Computed values

We ran DFT (PBEsol) on Pt8NiPd (space group P4/m) (+1.6% biaxial strain in the (001) plane) and found that its lowest zone-center optical phonon frequency (negative if imaginary) is 75.84 1/cm. When CSi7 (space group Pmm2) is calculated with PET-OMAD-S (machine-learned potential), the V/N is 17.1 Å3/atom. When ZrVNbN3 (space group P3m1) is calculated with DFT (PBEsol), the E_f is -1.37 eV per atom. When Ti4Ni4In2BiSb (space group I-4) (-1.5% biaxial strain in the (001) plane, other dimensions held) is calculated with hybrid DFT (HSE06), the calculated smallest valence-to-conduction band gap at the same k-point is 0.570 eV, the total energy per atom referenced to zero strain is 8.026 meV atom⁻¹ and the average of the two in-plane principal stresses (tension taken as positive) is -5.152 GPa.